Simulation summary

Crystal; Space group; Functional; Remark; Result
CrRh3O6; #7; HSE; -; calculated smallest valence-to-conduction band separation at the same k-point 2.73 eV
Mg2SiSe4; #82; r2SCAN+rVV10; -; "shear modulus G 19 GPa; Young's modulus E 48 GPa"
In4Se5; #87; r²SCAN; -; volume per atom 25.4 Å³ per atom
LaGe3Sb3Se9S3; #161; r²SCAN; -; "density ρ 5.07 g/cc; formation energy with respect to competing phases 52 meV per atom; E_coh 3.45 eV per atom"
Ca3B7C13; Pmm2; GGA-PBEsol; -; E_f -0.18 eV per atom
Cu2MgTe2 (010) surface; #43; r²SCAN; perhaps lowered by a distortion; surface energy σ 0.31 J/m^2
CdAlSbTe; #160; r2SCAN+rVV10; -; volume per atom 31.6 Å³ per atom
Cu4CdZnO8; #216; r²SCAN; -; "density ρ 6.22 g/cc; formation energy with respect to competing phases 58 meV per atom; E_coh 3.76 eV per atom"